r²SCAN+SOC gives WSO2 (Cmmm) (remark: doubtful: the cell and its end members may not have kept one structure) a mixing enthalpy with respect to P6/mmm WO₃ and P6/mmm WS₃ of 259.5 meV per atom.